Computed values

Within r²SCAN ΔSCF on r²SCAN+rVV10 geometries, an O atom (bonded to 3 Co of the surface) of adsorbed atomic O on clean (0001) surface of cobalt (adsorption density 1.19 nm⁻²) is found to have an O 1s BE (vs. EF, one-point calibration to experiment) of 529.20 eV. gaseous Ag(dmap) (dmap: 1-dimethylamino-2-propoxo) was studied in ωB97M-V//PBE0-D3(BJ), where its electronic ground-state spin multiplicity equals 1. Within LC-ωPBE-D3(BJ)/SMD//B3LYP-D4, the aqueous cleavage of the Al-O bond of Al(OH)2(H2O)-OAl(OH)2(H2O) (a cluster model of Al2O3) by oxalic acid (3 additional explicit waters, etchant concentration 1 mol/L, via initial coordination of the entering group to the metal) (remark: this method missed its lab check; no saddle was found, so a constrained structure stands in for it; includes the metal's uptake of water; the metal may hold too few waters; forms with a further bridge, which can be much lower, were left out) is found to have a free energy of the second transition state (formation of the Al–O bond) relative to the isolated reactants at 25 °C of -18.2 kJ mol⁻¹. Within r²SCAN ΔSCF on r²SCAN+rVV10 geometries, a B atom (in BF2; bonded to 2 F, and to O of the surface) of reacted BF3 (split into BF2 (on O) and F (on Si)) on amorphous SiO2 after drying, with 1.4 free OH/nm² and exposed, strained Si centers (adsorption density 0.69 nm⁻²) (remark: not checked against measurements; one small patch, and a learned potential made the glass; the surface is metastable, as it has a lower form; other products may be lower) is found to have a B 1s CLS relative to B coordinated to 3 F in an isolated BF3 molecule of -1.95 eV, an initial-state contribution to the B 1s core-level shift relative to B bonded to 3 F in gas-phase BF3 of -0.28 eV and a screening contribution to the B 1s binding energy shift with respect to B bound to 3 F atoms in gaseous BF3 of -1.67 eV. Within transition-state theory on rev-vdW-DF2//r²SCAN+rVV10, tetraisopropoxohafnium adsorbed on a full inhibitor layer of acetylacetone (enol) (bound by Hacac + NH2* → C5H7O2* + NH3; 3.4 per nm²) on amorphous Si3N4 surface with 4.3 NH2 nm⁻² and 4.3 NH nm⁻² (1.16 nm² of surface per supercell) (remark: not checked against measurements; crowded by its periodic images; one patch of a glass that a learned potential made; the slab has a lower form; with estimated vibrations) is found to have an Arrhenius activation energy for molecular desorption (250 °C) of 1.18 eV, a log10 of the rate coefficient for molecular desorption in s⁻¹ at 150 °C of 9.1 and a log10 of the rate coefficient for molecular desorption in s⁻¹ at 250 °C of 11.8. Within PBEsol on rescaled r²SCAN geometries, a freestanding 0.49-nm-thick (11-20)-oriented thin film of MoP [No. 187] (thickness 3 ML, temperature 300 K, current direction [1-100]) (remark: not checked against measurements) is found to have a ballistic conductance per unit width of 2.35 G₀/nm, a ballistic conductance normalised to cross-sectional area of 0.378 ×10¹⁵ S/m², a Sharvin conductance per unit area relative to the bulk value of 0.610 and a bulk-normalized conductivity (CRTA, same τ as bulk) of 0.358. Within harmonic transition-state theory on optB88-vdW//rev-vdW-DF2, CH3CCHC(C)O* → CH3CCHCC* + O* on Mo(321) (remark: the same calculation in rev-vdW-DF2 missed its lab check on barriers) is found to have a log10(k1/s⁻¹), forward step, T = 200 °C of 7.3, a log10(k1/s⁻¹), forward step, T = 300 °C of 8.3, a log10(k1/s⁻¹), forward step, T = 400 °C of 9.0 and a log10 of the reverse rate coefficient in s⁻¹ per surface site at 300 °C, for unit coverages of the reacting species of -6.1. Within DFT-r2SCAN, substitutional Ag on the Sc site at the Σ5 (210)[001] symmetric tilt grain boundary in L1₂-ordered Al3Sc (one segregated atom for every 1.12 nm² of boundary) (remark: not checked against measurements) is found to have a change in Griffith work of interfacial separation per solute atom (Rice-Wang, negative if embrittling), solute kept at the site where cleavage finds it of -0.03 eV, a work of separation with solute minus that without, per area (solute not moved to another surface site after cleavage) of 0.00 J m-2 and a ΔE_seg,surf vs substitutional site in bulk Al3Sc, as-cleaved solute position, negative if bound of -1.09 eV. Within PBEsol ΔSCF on r²SCAN+rVV10 geometries, a Cl atom (in Cl3MoO; bonded to Mo, and to Ti of the surface) of reacted MoOCl4 (split into Cl3MoO (on O and Ti) and Cl (on Ti)) on bare TiO2 anatase (101) surface (adsorption density 0.86 nm⁻²) (remark: its lab check passed, but had no case like this; other products may be lower) is found to have a Cl 2p3/2 BE (vs. E_vac of the adsorbate-free surface, one-point calibration to experiment) of 203.96 eV. Within HSE06 on r²SCAN geometries, a metal with a share of the trapped electrons at interstitial H (charge -1; with two electrons trapped on metals) in In-Ga-Zn oxide (amorphous, 1:3:2 metal atomic ratio) (remark: such values missed their lab check; a learned potential made the glass; some sites include a lasting rearrangement of the glass; most sites are probably less stable than at charge +1) is found to have an average magnitude of C_Q(⁶⁷Zn) over 4 such Zn sites of 24.2 MHz, a 4-site minimum of the magnitude of C_Q = eQV_zz/h for Zn-67 where the atom in question is Zn of 17.9 MHz, an upper end of the range of ⁶⁷Zn C_Q magnitudes across 4 sites occupied by zinc of 35.9 MHz, a 1σ width of the distribution of zinc-67 quadrupolar coupling (C_Q) magnitudes over 4 Zn sites of 8.2 MHz, a site-averaged magnitude of the ⁷¹Ga NMR quadrupolar coupling C_Q (15 such Ga sites) of 22.1 MHz and a minimum magnitude of C_Q(⁷¹Ga) over 15 such Ga sites of 12.4 MHz. A Ge–Cr defect pair (Ge_Si–Cr_i) in Si (charge +1, spin 5/2, about C2v symmetry, nucleus: Si with 4 Si at 2.35 to 2.42 Å and 1 Cr at 2.74 Å, 2.74 Å from the atom with the most spin) was studied in PBEsol on HSE06 geometries (remark: the isotropic part lacks core polarization), where its A_iso(²⁹Si) equals 1.71 MHz and its b(²⁹Si) (A∥ = a + 2b) equals -1.67 MHz. Within transition-state theory on ωB97M-V//PBE0-D3(BJ), the gas-phase reaction As(vinyl)3 → AsH(vinyl)2 + C2H2 (remark: not checked against measurements) is found to have a common logarithm of the unimolecular rate coefficient in the high-pressure limit (s⁻¹), 200 °C of -25.6, a common logarithm of the unimolecular rate coefficient in the high-pressure limit (s⁻¹), 300 °C of -18.9 and a common logarithm of the unimolecular rate coefficient in the high-pressure limit (s⁻¹), 400 °C of -14.1. Within PBE0-D3(BJ)//ωB97X-D3(BJ), gaseous MoH(CO)4 (name: tetracarbonylhydridomolybdenum) (remark: not checked against measurements) is found to have a first vertical ionization energy of 8.08 eV, a first adiabatic ionization energy of 7.34 eV, an E(neutral) − E(anion) with both at the neutral equilibrium geometry of 2.09 eV, an adiabatic EA of 2.94 eV and a vertical detachment energy of the anion of 3.29 eV. monoclinic (P21/c) HfO2 with Al on 12.5% of the cation sites and compensating vacancies on 3.12% of the O sites, with the dopants clustered on neighbouring sites (relaxed lattice, Hf28Al4O62 simulation cell) was studied in DFT-HSE06, where its average low-frequency dielectric constant at constant strain equals 17.0, its minimum principal value of the static relative permittivity tensor at fixed strain equals 14.9, its intermediate principal static κ at fixed strain equals 16.4 and its largest principal static εr at constant strain equals 19.5. Within ωB97M-V//ωB97X-D3(BJ), gaseous MgCp (name: (cyclopentadienyl)magnesium) is found to have a ΔE_relax (cation, neutral geometry → cation geometry) of -0.18 eV and a ΔE_relax (anion, neutral geometry → anion geometry) of -0.21 eV. Within HSE06 on r²SCAN+rVV10 geometries, polar orthorhombic (Pca21) ZrO2 with Fe on 12.5% of the cation sites and compensating vacancies on 3.12% of the O sites (stress-free, one quasi-random Zr28Fe4O62 cell, uniform polarization reversal with the polar and spacer layers swapping roles) is found to have a computed band gap Eg (at the transition state) of 3.8 eV.